First-principles data

crystal & system & functional & Sn(5p) character of the attached electron's orbital at the anion's equilibrium geometry [%] & RMS radius of the excess-electron orbital in the relaxed anion [angstrom] \\
\hline
gaseous Sn(hmds)(OH) & name: (bis(trimethylsilyl)amido)(hydroxo)tin & ωB97M-V//ωB97X-D3(BJ) & 89 & 2.1 \\